Calculated properties

DFT-PBEsol predicts that atomic fluorine adsorbed on the (110) surface of cubic ruthenium monoaluminide [Pm3̄m] (unreconstructed, with the step along [1-11], on the vicinal (5 4 -1) surface with terraces 10.9 Å wide, one F per 10.3 Å of step, with F in the terrace's middle, bonded to 1 Al of the terrace) has a height above the unrelaxed terrace of 1.50 Å and a shortest F-Al distance of 1.78 Å. DFT-PBEsol gives adsorbed atomic O on the (100) surface of TiN [Fm-3m] (unreconstructed, with the step along [010], on the vicinal (501) surface with terraces 10.5 Å wide, one O per 8.4 Å of step, with O in the terrace's middle, bonded to 1 Ti of the terrace) a height above the unrelaxed terrace of 2.16 Å and a shortest O-Ti distance of 1.66 Å.